When 3-hexyne adsorbed on amorphous SiO2 with 4.1 OH per nm² (1.45 nm² cell) is calculated with transition-state theory on rev-vdW-DF2//r2SCAN+rVV10 (remark: not checked against measurements; one patch of a glass that a learned potential made; the slab has a lower form), the Arrhenius activation energy of molecular desorption (250 °C) is 0.71 eV, the log10 of the rate constant of molecular desorption in s⁻¹ (150 °C) is 7.9, the log10 of the rate constant of molecular desorption in s⁻¹ (250 °C) is 9.6, the log10 of the rate constant of molecular desorption in s⁻¹ (350 °C) is 10.7 and the log10 of the rate constant of molecular desorption in s⁻¹ (450 °C) is 11.4.
When (ethylcyclopentadienyl)(pyrrolyl)ruthenium adsorbed on a full inhibitor layer of bis(dimethylamino)dimethylsilane (bound by SiMe2(NMe2)2 → SiC6H17N2* + ½ H2; 1.9 per nm²) on clean Ru(0001) (surface cell area 1.57 nm²) is calculated with transition-state theory on optB88-vdW//r2SCAN+rVV10 (remark: not checked against measurements; it binds more strongly between the inhibitors; rates may be too high at low temperature; with estimated vibrations), the Arrhenius activation energy of molecular desorption (250 °C) is 0.78 eV, the log10 of the rate constant of molecular desorption in s⁻¹ (150 °C) is 8.6, the log10 of the rate constant of molecular desorption in s⁻¹ (250 °C) is 10.4 and the log10 of the rate constant of molecular desorption in s⁻¹ (350 °C) is 11.6.
We ran transition-state theory on rev-vdW-DF2//r2SCAN+rVV10 on (cyclopentadienyl)tris(dimethylamido)hafnium adsorbed on a full inhibitor layer of thiophene (bound by thiophene → C4H4S*; 2.7 per nm²), less one molecule per cell, on clean W(110) (surface cell area 1.48 nm²) (remark: not checked against measurements; its electronic state is in doubt; with estimated vibrations) and found that its Arrhenius activation energy of molecular desorption (250 °C) is 0.79 eV, its log10 of the rate constant of molecular desorption in s⁻¹ (150 °C) is 9.7, its log10 of the rate constant of molecular desorption in s⁻¹ (250 °C) is 11.5 and its log10 of the rate constant of molecular desorption in s⁻¹ (350 °C) is 12.7.
When MoCl5 adsorbed on a full inhibitor layer of 1,2,4-triazole (bound by triazole + OH* → C2H2N3* + H2O; 2.7 per nm²) on a-Al2O3 slab with 7.2 surface OH per nm² (surface cell area 1.11 nm²) is calculated with transition-state theory on HSE06-D3(BJ)//r2SCAN+rVV10 (remark: not checked against measurements; one patch of a glass that a learned potential made; the slab has a lower form; with estimated vibrations), the Arrhenius activation energy of molecular desorption (400 °C) is 1.75 eV, the log10 of the rate constant of molecular desorption in s⁻¹ (250 °C) is 0.9, the log10 of the rate constant of molecular desorption in s⁻¹ (400 °C) is 4.7 and the log10 of the rate constant of molecular desorption in s⁻¹ (550 °C) is 7.1.